Simulation summary

According to r2SCAN meta-GGA, Al8Sn in I4/mmm has an electronic density of states near the Fermi level (within about 0.2 eV) of 0.384 states/eV per atom. At the DFT-LDA level, FeAgO₄ in I-4, tetragonal ((100) in-plane biaxial strain of +0.8%) shows an electronic density of states near the Fermi level (within about 0.2 eV) of 0.634 states/eV per atom, a spin polarization near the Fermi level of 62.32 % and a highest spin magnetic moment among all atomic sites of 0.606 μ_B.